MoO₂Cl₂ on fluorinated β-Ga₂O₃(010) (2.9 terminal F and 8.7 bridging F per nm²), coverage 0.73 per nm², intact by RPBE-D3//r2SCAN+rVV10 (remark: not checked against measurements; the surface is metastable, as it has a lower form) -> adsorption energy (negative if bound) -0.97 eV
C₂H₆/Si(111):H, with each top-layer Si bonded to a single H, coverage 0.87 per nm², intact by r2SCAN+rVV10 (remark: not checked against measurements) -> adsorption energy (negative if bound) -0.14 eV
EtOH adsorbed on bare Si0.5Ge0.5(100), with buckled dimers (p(2×2)), coverage 0.82 per nm², intact by RPBE-D3//r2SCAN+rVV10 (remark: the same calculation in r2SCAN+rVV10 missed its lab check; one random arrangement of the alloy) -> adsorption energy (negative if bound) -0.87 eV
HCl adsorbed on the α-cristobalite SiO₂ (101) surface (4.9 single silanols nm⁻²), coverage 0.61 per nm², intact by RPA+rSE@PBEsol//r2SCAN+rVV10 (remark: not checked against measurements) -> adsorption energy (negative if bound) -0.33 eV
tBuCOOH adsorbed on amorphous Si2N2O with 1.7 NH2, 3.4 OH and 3.4 NH per nm², coverage 0.85 per nm², intact by ωB97M-V//r2SCAN+rVV10 (remark: not checked against measurements; one small patch, and a learned potential made the glass; the surface is metastable, as it has a lower form) -> adsorption energy (negative if bound) -1.10 eV
SiMeCl3 adsorbed on bare anatase TiO2(101), coverage 0.86 per nm², intact by RPBE-D3//r2SCAN+rVV10 (remark: not checked against measurements; at best metastable, as a reacted form is lower in r2SCAN+rVV10) -> adsorption energy (negative if bound) -0.65 eV
Si₂H₆ on an amorphous InGaZnO₄ film surface with [OH] = 6.9 nm⁻², coverage 0.86 per nm², intact by rev-vdW-DF2//r2SCAN+rVV10 (remark: not checked against measurements; one small patch, and a learned potential made the glass; the surface is metastable, as it has a lower form; at best metastable, as a reacted form is lower in r2SCAN+rVV10) -> adsorption energy (negative if bound) -0.45 eV
HF on Ir(211) with 12.8 preadsorbed F atoms per nm², 1.09 nm² cell by rev-vdW-DF2 (remark: this method missed its lab check on clean surfaces; the layer rearranges into a higher form than its reference, and a lower one may exist; an adsorbed state may be short-lived) -> adsorption energy (negative if bound) -0.34 eV
1,2,4-triazole adsorbed on Ru(0001), with a full layer of H in fcc hollows, coverage 0.99 per nm², intact by vdW-DF2 (remark: not checked against measurements) -> adsorption energy (negative if bound) -0.35 eV
adsorbed AsH₃ on clean CoSi₂(111) with a Si–Co–Si triple layer as the outermost layer, coverage 0.91 per nm², intact by vdW-DF2 (remark: not checked against measurements) -> adsorption energy (negative if bound) -0.32 eV
atomic Cl adsorbed on Si-terminated tetragonal MoSi2(112) precovered with 3.2 CH per nm², 1.24 nm² cell by r2SCAN+rVV10//rev-vdW-DF2 (remark: the same calculation in rev-vdW-DF2 missed its lab check on clean surfaces) -> adsorption energy (negative if bound) -4.10 eV, change in adsorption energy from the clean surface (positive if weaker) -0.23 eV
Hf(NEtMe)4 adsorbed on amorphous Al2O3 with 7.2 OH per nm², coverage 0.45 per nm², intact by RPBE-D3//r2SCAN+rVV10 (remark: not checked against measurements; one small patch, and a learned potential made the glass; the surface is metastable, as it has a lower form; at best metastable, as a reacted form is lower in r2SCAN+rVV10) -> adsorption energy (negative if bound) -1.80 eV
Si₂H₆ on fluorinated monoclinic ZrO₂(-111) with 18.0 F/nm², coverage 0.75 per nm², intact by ωB97M-V//r2SCAN+rVV10 (remark: not checked against measurements; the surface is metastable, as it has a lower form) -> adsorption energy (negative if bound) -0.47 eV
BHI₂ on the (111) surface of copper by optB88-vdW//rev-vdW-DF2 (remark: the same calculation in rev-vdW-DF2 missed its lab check; some starts fell apart, so it may be short-lived) -> adsorption energy (negative if bound) -0.69 eV, formation energy (against HI(g), BH3(g) and H2(g)) -1.95 eV
Ni(CO)₄ on Al/Ni-terminated NiAl(110) with 3.2 preadsorbed CH₃ per nm², 0.94 nm² cell by optB88-vdW//rev-vdW-DF2 (remark: the same calculation in rev-vdW-DF2 missed its lab check on clean surfaces; it may split as it lands) -> adsorption energy (negative if bound) -1.80 eV
atomic Cl adsorbed on hydroxylated wurtzite ZnO(10-10), with 3.0 terminal OH, 3.0 bridging OH and 3.0 H2O per nm², coverage 0.75 per nm² by RPBE-D3//r2SCAN+rVV10 (remark: not checked against measurements) -> adsorption energy (negative if bound) -0.93 eV, adsorption energy (against half a free Cl2 molecule) 0.37 eV
CH3 adsorbed on Si/Ti-terminated Ti5Si3(0001) by r2SCAN+rVV10//rev-vdW-DF2 (remark: the same calculation in rev-vdW-DF2 missed its lab check; run without spin, with rev-vdW-DF2's change with spin added; the program warned about an electronic state) -> adsorption energy (negative if bound) -3.15 eV, formation energy (against CH4(g) and H2(g)) -0.80 eV
(2,4-dimethylpentadienyl)(ethylcyclopentadienyl)ruthenium adsorbed on hydroxylated monoclinic HfO2(-111), with 2.3 terminal OH and 2.3 bridging OH per nm², coverage 0.76 per nm², intact by RPBE-D3//r2SCAN+rVV10 (remark: not checked against measurements) -> adsorption energy (negative if bound) -1.05 eV
Ti(OEt)4 adsorbed on bare C54-TiSi2(001), coverage 0.64 per nm², intact by optB88-vdW (remark: not checked against measurements; the thin slab distorts; counts from the monomer, though the vapour can be largely dimers; the surface is metastable, as it has a lower form) -> adsorption energy (negative if bound) -3.92 eV
fluorine adatom on a clean nickel (111) surface, coverage 1.20 per nm² by RPBE (remark: the same calculation in r2SCAN+rVV10 missed its lab check) -> adsorption energy (negative if bound) -3.67 eV, adsorption energy (against half a free F2 molecule) -2.69 eV
NMe3 adsorbed on bare Rh(111), coverage 1.01 per nm², intact by vdW-DF2 (remark: the same calculation in r2SCAN+rVV10 missed its lab check) -> adsorption energy (negative if bound) -0.99 eV
TiCl₃ adsorbed on the N/Ti termination of TiN(100) by RPBE//rev-vdW-DF2 (remark: the same calculation in rev-vdW-DF2 missed its lab check) -> adsorption energy (negative if bound) -1.82 eV, formation energy (against Ti(s), HCl(g) and H2(g)) -4.65 eV
Cl* on a-Ta₂O₅, OH density 4.7 nm⁻², coverage 0.79 per nm² by ωB97M-V//r2SCAN+rVV10 (remark: not checked against measurements; one small patch, and a learned potential made the glass; the surface is metastable, as it has a lower form) -> adsorption energy (negative if bound) -0.49 eV, adsorption energy (against half a free Cl2 molecule) 0.76 eV
MeOH adsorbed on β-Si3N4(0001) with 6.0 F and 6.0 NH per nm², coverage 0.67 per nm², intact by rev-vdW-DF2//r2SCAN+rVV10 (remark: not checked against measurements) -> adsorption energy (negative if bound) -0.46 eV